Computed values

Task: estimate the detailed balance with unit sticking on rev-vdW-DF2 result for PhEt adsorbed on Mo(110) (PhEt: ethylbenzene) (remark: this method missed its lab check on binding energies).
Answer: log10 of the desorption rate constant in s⁻¹ (200 °C) -10.4, log10 of the desorption rate constant in s⁻¹ (300 °C) -5.4 and log10 of the desorption rate constant in s⁻¹ (400 °C) -2.0

Task: estimate the rev-vdW-DF2 result for adsorbed SiCl₃ on Sc–Si-terminated ScSi(010) (lattice constants ordered c < a < b) (remark: this method missed its lab check; the program warned about an electronic state; some starts fell apart, so it may be short-lived).
Answer: formation energy (against HCl(g), SiH4(g) and H2(g)) -4.71 eV